Computed values

According to PBEsol, Pt2CuZn in Fm-3m has a ρ(300 K) with SOC for 8 nm × 8 nm wire of 28.8 μΩ-cm. At the PBEsol level, MgIr₄Al₃ in Im3̄m, no. 229 shows a ρ(300 K) with SOC for 8 nm × 8 nm wire of 21.9 μΩ-cm. At the PBEsol level, LuScRh2 in Fm-3m shows a ρ(300 K) with SOC for 8 nm × 8 nm wire of 20.1 μΩ-cm. At the PBEsol level, MgIr₂Al in Fm3̄m, no. 225 shows a ρ(300 K) with SOC for 8 nm × 8 nm wire of 15.8 μΩ-cm. At the PBEsol level, MgZrIr₂ in Fm3̄m, no. 225 shows a ρ(300 K) with SOC for 8 nm × 8 nm wire of 96.7 μΩ-cm. According to PBEsol, NaCa₂Cu₃Sb₃ in P6̄m2, no. 187 has a ρ(300 K) with SOC for 8 nm × 8 nm wire of 29.8 μΩ-cm. At the PBEsol level, Li₂PtH₂ in I4/mmm, no. 139 shows a ρ(300 K) with SOC for 8 nm × 8 nm wire of 13.1 μΩ-cm. According to PBEsol, BaPtC₃ in P6/mmm, no. 191 has a ρ(300 K) with SOC for 8 nm × 8 nm wire of 18.9 μΩ-cm.